Compound, Symmetry, Case, Method, Result
Al7BN8, Cm, "Cr interstitial defect (Cr(i)), alloy with ordered site occupancies", DFT (r2SCAN), chromium Bader net charge at a total defect charge of +3 1.49 e; chromium Bader net charge at a total defect charge of +1 1.10 e; chromium Bader net charge at a total defect charge of 0 1.17 e; chromium Bader net charge at a total defect charge of -1 1.03 e; chromium Bader net charge at a total defect charge of -2 1.11 e; chromium Bader net charge at a total defect charge of -3 1.04 e
luzonite-type Ga3AlAs4, -, "Cr at the Al position (CrAl), alloy with ordered site occupancies", DFT (r2SCAN), chromium Bader net charge at a total defect charge of +1 1.03 e; chromium Bader net charge at a total defect charge of 0 1.03 e; chromium Bader net charge at a total defect charge of -1 0.94 e; chromium Bader net charge at a total defect charge of -2 0.76 e